Calculated properties

Within ωB97M-V/SMD//B3LYP-D4, the aqueous cleavage of the Si-N bond of Si(NH2)-NH at a corner of the cage Si4(NH)6, whose other corners bear H (a cluster model of silicon nitride) by HF2⁻ (3 further explicit waters, etchant at 1 mol/L, associative path) (remark: this method missed its lab check; the change with temperature is unreliable; ωB97M-V's Si-N barriers are far below those from measured etch rates) is found to have a Gibbs energy barrier at 80 °C (largest rise from the reactants or any minimum reached first) of 50.0 kJ/mol and a log10 of the Eyring rate per bond in s⁻¹ (80 °C, 1 mol/L of etchant) of 5.5. the aqueous oxidation of the Si-Si bond of SiH2-SiH2 in the ring SiH2(SiH2)3 (a cluster model of amorphous silicon) by peracetic acid (3 further explicit waters, etchant at 1 mol/L, multistep oxidation) was studied in ωB97M-V/SMD//B3LYP-D4 (remark: this method missed its lab check; the change with temperature is unreliable), where its Gibbs energy barrier at 80 °C (largest rise from the reactants or any minimum reached first) equals 103.6 kJ/mol and its log10 of the Eyring rate per bond in s⁻¹ (80 °C, 1 mol/L of etchant) equals -2.5.